Simulation summary

Formula & Symmetry & System & Method & Remark & Result \\
\hline
the gas-phase ligand exchange SiH(OCH3)3 + AlH3 → SiH2(OCH3)2 + AlH2(CH3O) & - & - & ωB97M-V//ωB97X-D3(BJ) & not checked against measurements & heat of reaction ΔH at 298 K -17.0 kJ mol⁻¹; ΔG$_{r}$ at 1 bar and 100 °C -24.4 kJ mol⁻¹; ΔG$_{r}$ at 1 bar and 200 °C -27.0 kJ mol⁻¹; ΔG$_{r}$ at 1 bar and 300 °C -29.7 kJ mol⁻¹; ΔG$_{r}$ at 1 bar and 400 °C -32.5 kJ mol⁻¹ \\
rock-salt magnesium oxide & - & gold substitutional on magnesium, charge 0, spin 1/2, about D4h symmetry, nucleus: Mg with 6 O at 2.04 to 2.11 Å, 4.24 Å from the atom with the most spin, mean of 4 alike & DD-PBE0 on HSE06 geometries & - & ²⁵Mg quadrupolar coupling constant C$_{Q}$ -1.52 MHz; net unpaired spin inside the atomic Voronoi polyhedron 0.007 electrons \\
beta-Ga2O3 & C2/m & Sb on Ga's site, charge +1, spin 1/2, on the Ga site with 6 O at a mean 2.00 Å, about Cs symmetry, nucleus: Ga with 4 O at 1.82 to 1.85 Å, 3.42 Å from the atom with the most spin, mean of 2 alike & r²SCAN on HSE06 geometries & this charge is never the stable one; the isotropic part lacks core polarization; in a test radical the isotropic part was over 25% off the all-electron value & ⁶⁹Ga isotropic hyperfine coupling 84.9 MHz; dipolar hyperfine coupling T(⁶⁹Ga) (A∥ = A$_{iso}$ + 2T) 2.39 MHz \\
TiSi2 & Cmcm & C49 structure, axes a < c < b, in tension along [100], other stresses relaxed & DFT (r2SCAN) & - & minimum phonon frequency over q-points commensurate with a small supercell at a tensile strain of 10% (excluding acoustic modes at Γ, imaginary given as negative) 3.54 THz; minimum phonon frequency over q-points commensurate with a small supercell at a tensile strain of 12.5% (excluding acoustic modes at Γ, imaginary given as negative) 2.17 THz \\
otherwise H-covered diamond(111) & - & reaction CH3* + H* → CH4(g) (recombinative desorption) at two neighbouring top atoms (C-CH3 and C-H), 0.88 nm² supercell & RPBE//r²SCAN+rVV10 & r2SCAN+rVV10 missed its lab check on barriers; a spin crossing wasn't calculated; a structure isn't fully relaxed & reverse barrier from the adsorbed products 0.82 eV \\
wurtzite GaN co-doped with Be (25% of cation sites) and Zr (25% of cation sites) & - & zero stress, one Ga$_{24}$Be$_{12}$Zr$_{12}$N$_{48}$ special quasirandom structure (SQS) & DFT (r2SCAN) & not checked against measurements & static dielectric constant perpendicular to c at fixed strain 13.08; low-frequency dielectric constant for E ∥ c, clamped cell 19.51 \\
sphalerite zinc telluride & - & tin substitutional on tellurium, charge state -2, free-carrier scattering neglected, defect concentration 1 × 10²⁰ cm⁻³ & HSE06 (partly with r²SCAN force constants) + T-matrix and Boltzmann transport & the same calculation in r2SCAN missed its lab check on dopants that give free carriers; the change in the bonds probably reaches beyond the atoms calculated & κ$_{lat}$ at 300 K with the defects modeled as pure mass disorder 17.9 W/(m K) \\
Ruddlesden-Popper Sr5Ti4O13 with 2 La for Sr and 2 Al for Ti in 2 formula units & - & lowest arrangement found, stress-free, space group P-1, the ideal Ruddlesden-Popper cell's axes a ≤ b & r²SCAN+rVV10 & this method missed its lab check; its symmetry isn't settled & soft phonon frequency for polarization along a 145 cm-1; ω$_{soft}$ (E ∥ b) 145 cm-1; soft-mode frequency along the c axis 177 cm-1; relative contribution of the soft mode to the lattice dielectric constant along a 0.21; ratio of the soft-mode dielectric strength to the ionic permittivity along b 0.38; c-axis soft-mode contribution normalized to the c-axis ionic dielectric constant 0.14 \\